Computed values

Task: estimate the HSE06 on r2SCAN geometries result for an O atom (bonded to 2 In, 1 Ga and 1 Zn; 2.53 Å from the defect) at an O vacancy holding two H (charge 0; as two H on metals; the missing O was bonded to 2 In and 2 Zn; nearest metals Zn at 2.1 Å, In at 2.2 Å, Zn at 2.6 Å, In at 3.2 Å and Ga at 3.4 Å) in low-density a-InGaZnO4 (ρ = 5.24 g/cm³) (remark: such values missed their lab check; a learned potential made the glass; includes a lasting rearrangement of the glass).
Answer: quadrupole coupling C_Q of ¹⁷O 0.97 MHz